First-principles data

Compound & Symmetry & System & experiment & Functional & Computed electronic band gap [eV] \\
\hline
In$_4$GaSb$_5$ (11$\bar{2}$0) & R3m & 7.0 Å thick layer & bulk Ga0.2In0.8Sb (alloy, F-43m): band gap = 0.23 eV (polycrystal, 300 K, electrical and optical) & PBE+D3(BJ) & 0.30 \\
silver indium telluride & P$\bar{4}$m2 & - & AgInTe2 (I-42d): band gap = 1.0 eV (bulk) & r2SCANh & 0.75 \\
Hf2TaC3 & P-3m1 & (10-10) surface, 8.3 Å film & - & r²SCAN & 0.00 \\
NbWS$_2$Se$_2$ & Cm & - & - & LDA & 0.00 \\
TaNbC$_2$ (11$\bar{2}$0) & P$\bar{6}$m2 & 6.1 Å thick layer & - & PBE & 0.00 \\
Rb$_3$TaO$_8$ & I$\bar{4}$2m & - & - & PBE0@PBE & 6.58 \\
trigonal lithium niobate (11$\bar{2}$0) & - & 5.1 Å thick layer & bulk LiNbO3 (R3c): band gap = 3.9 eV & PBEsol & 3.51 \\
Sr$_2$ZrTiO$_6$ (100) & I4/m & 11.2 Å thick layer & - & PBEsol & 3.05 \\
CuAg4Al & Pm & - & - & LDA & 0.00 \\
hexagonal diamond (carbon) & - & (0001)-oriented surface, 18.7 Å thick hydrogen-passivated film & bulk C (diamond, Fd-3m): band gap = 5.45 eV & HSE06@PBE & 2.90 \\
double perovskite Ba$_2$LiReO$_6$ & - & - & - & PBE & 1.83 \\
HfTaC2 & R-3m & - & - & optB88-vdW & 0.00 \\